First-principles data

[r2SCAN] ZnY2GeO6 (space group #148) (remark: without LO-TO splitting): highest Γ-point phonon frequency = 718 cm^-1
[r2SCAN] CdNiCo2N (space group #123) (remark: without LO-TO splitting): highest Γ-point phonon frequency = 577 cm^-1
[r2SCAN] BSi2As (space group #122), at 4.5 GPa (remark: without LO-TO splitting): highest Γ-point phonon frequency = 791 cm^-1
[PBEsol] L12 InAg3, +3.38% shear strain between [001] and [110] (remark: without LO-TO splitting): highest Γ-point phonon frequency = 161 cm^-1
[PBEsol] In3GaAs3Sb (space group Pm), +1.5% uniaxial strain along [001], other dimensions held (remark: without LO-TO splitting): highest Γ-point phonon frequency = 220 cm^-1
[PET-OMat-S (machine-learned potential)] Ru2Pt3 (space group R-3m), +0.8% biaxial strain in the (0001) plane (remark: without LO-TO splitting): highest Γ-point phonon frequency = 245 cm^-1
[PET-OMat-S (machine-learned potential)] In3Rh2 (space group #164), -2.4% uniaxial strain along [0001], other dimensions held (remark: without LO-TO splitting): highest Γ-point phonon frequency = 214 cm^-1
[BEEF-vdW] MgYAuGa (space group F-43m) (remark: without LO-TO splitting): highest Γ-point phonon frequency = 205 cm^-1
[HSE06] Cd4SSeTe2 (space group R3m), +0.5% biaxial strain in the (0001) plane (remark: without LO-TO splitting): highest Γ-point phonon frequency = 267 cm^-1
[MEAM (force field)] B2 AlCo, +3.6% shear strain between [110] and [001] (remark: without LO-TO splitting): highest Γ-point phonon frequency = 335 cm^-1
[r2SCAN] Ag3Ti2 (space group #12) (remark: without LO-TO splitting): highest Γ-point phonon frequency = 225 cm^-1
[PBEsol] Ta3B2S (space group #194) (remark: without LO-TO splitting): highest Γ-point phonon frequency = 678 cm^-1